First-principles data

1. TiGa2Al3 (P-4m2): HISS (remark: without LO-TO splitting) highest optical phonon frequency at Γ 347 1/cm
2. monoclinic Au2GeS3 (Cc, no. 9): MACE-MPA-0 (machine-learned potential) (remark: without LO-TO splitting) highest optical phonon frequency at Γ 379 1/cm
3. orthorhombic La4Se3O4 (Amm2, no. 38), biaxially strained by -2.4% in the (010) plane, cell otherwise fixed: r²SCAN (remark: without LO-TO splitting) highest optical phonon frequency at Γ 496 1/cm
4. tetragonal intermetallic Rh2CuAl (I4/mmm, no. 139), using the Pt2CuAl cell parameters: HISS (remark: without LO-TO splitting) highest optical phonon frequency at Γ 259 1/cm
5. tetragonal intermetallic IrCu (I4_1/amd, no. 141): PET-OMat-S (machine-learned potential) (remark: without LO-TO splitting) highest optical phonon frequency at Γ 226 1/cm
6. rhombohedral MgBe2Zn2Se5 (magnesium beryllium zinc selenide) (R3m, no. 160): GGA-PBEsol (remark: without LO-TO splitting) highest optical phonon frequency at Γ 542 1/cm
7. rhombohedral B2NP (R3m, no. 160): GGA-PBEsol (remark: without LO-TO splitting) highest optical phonon frequency at Γ 1071 1/cm
8. monoclinic Pb2Cd2S3Te (Pm, no. 6), uniaxial strain ε = +1.5% along [010]: r²SCAN (remark: without LO-TO splitting) highest optical phonon frequency at Γ 286 1/cm
9. tetragonal ordered In0.8Al0.2N (I-4m2, no. 119): GGA-PBEsol (remark: without LO-TO splitting) highest optical phonon frequency at Γ 636 1/cm
10. orthorhombic PtH2Br2 (Cmmm, no. 65): r2SCAN+D3(BJ) (remark: without LO-TO splitting) highest optical phonon frequency at Γ 2053 1/cm
11. trigonal InAl2P2As (P3m1, no. 156), +4.5% biaxial strain parallel to (10-10): r²SCAN (remark: without LO-TO splitting) highest optical phonon frequency at Γ 395 1/cm
12. orthorhombic intermetallic CaAg (Cmcm, no. 63): r²SCAN (remark: without LO-TO splitting) highest optical phonon frequency at Γ 177 1/cm